Calculated properties

- Ag$_{2}$Au$_{3}$In$_{2}$ in C2/m: r2SCAN interband ε$_{2}$ at 3 eV 5.6, interband ε$_{2}$ at 5 eV 3.8
- Pt$_{2}$AgIn in Cmmm: r2SCAN average net Bader charge per Pt atom -0.56 e, average net Bader charge per Ag atom 0.20 e, average net Bader charge per In atom 0.92 e
- MgAs$_{4}$ in P2$_{1}$/c: r2SCAN shifted to the HSE06 gap refractive index n along [010] at λ = 589 nm 3.77, refractive index at 589 nm at 32° to the c axis 3.71, index of refraction at 589 nm along a principal axis tilted 23° from a 4.23
- C$_{10}$H$_{16}$N$_{2}$S$_{4}$ in P$\bar{1}$: r2SCAN+rVV10 shifted to the HSE06 gap n (λ = 589 nm, E at 33° to b) 1.82, refractive index at 589 nm at 43° to the c axis 1.84, index of refraction at 589 nm along a principal axis tilted 17° from a 2.04
- Zr$_{5}$Zn$_{2}$Bi in I4/mcm: r2SCAN plasma frequency ω$_{p}$ 2.05 eV, v$_{F}$,rms 2.40 ×10⁵ m/s, figure of merit ρ$_{0λ}$ 31.1 ×10⁻¹⁶ Ω m², smallest intraband plasma frequency 1.99 eV, maximum plasma energy ħω_p 2.16 eV, product of resistivity and electron mean free path along the most favourable axis 29.0 ×10⁻¹⁶ Ω m²
- LaNiZr$_{2}$N$_{4}$ in Cmcm: r2SCAN total magnetic moment per atom 0.12 Bohr magnetons per atom
- cobalt tetrachloroaluminate in C2/c: r2SCAN+U+rVV10 total magnetic moment per atom 0.00 Bohr magnetons per atom
- delafossite CuGaO2 in R-3m: r2SCAN mean Bader basin volume V$_{Bader}$ of Cu 14.2 Å^3, mean Bader basin volume V$_{Bader}$ of Ga 6.9 Å^3, mean Bader basin volume V$_{Bader}$ of O 11.2 Å^3
- OsSe$_{2}$Br$_{12}$ in C2/m: r2SCAN+rVV10 stiffness coefficient c$_{11}$ 26.8 GPa, stiffness coefficient c$_{12}$ 6.9 GPa, stiffness coefficient c$_{13}$ 8.1 GPa, stiffness coefficient c$_{22}$ 25.6 GPa, stiffness coefficient c$_{23}$ 6.6 GPa, stiffness coefficient c$_{33}$ 18.9 GPa
- La4MgZn2Al in R-3m: r2SCAN mean Bader basin volume V$_{Bader}$ of La 27.4 Å^3, mean Bader basin volume V$_{Bader}$ of Mg 23.6 Å^3, mean Bader basin volume V$_{Bader}$ of Zn 29.4 Å^3, mean Bader basin volume V$_{Bader}$ of Al 32.4 Å^3
- Fr2Mg2Po3 in C2/m: r2SCAN+rVV10 hull distance 45 meV atom⁻¹, mass density 6.09 g/cm^3, formation energy per atom including spin-orbit coupling -0.876 eV/atom
- C$_{15}$H$_{18}$FeLiN in P$\bar{1}$: r2SCAN+rVV10 mean atomic volume 8.2 Å3/atom